Simulation summary

| Compound | Case | Theory | Remark | net Ru growth per cycle at 400 °C [atoms/nm²] |
|---|---|---|---|---|
| thermal Ru ALD on Ru(0001) using (ethylbenzene)(1,3-butadiene)Ru(0) and HCOOH | doses: 10 Pa for 2 s then 100 Pa for 10 s, with 5 s purges, PhEt: ethylbenzene | a mean-field microkinetic model on RPBE//rev-vdW-DF2 (worse than guessing on published processes) | this model missed its lab check; the precursor already loosens a ligand as it lands; the model has no sink for the precursor's carbon, so any that stays limits growth; self-limited growth | 0.78 |